{"formula": "BaCu3O4", "sg": "Cmmm, no. 65", "case": "copper-site tungsten (WCu) (site 1 of 2), site fraction 1/12", "xc": "HSEsol", "remark": "doubtful", "theoretical largest E_g near the Fermi energy [eV]": 0.618, "total spin magnetic moment of the cell [μB]": 3, "max. atomic spin moment m_s [μB]": 0.638}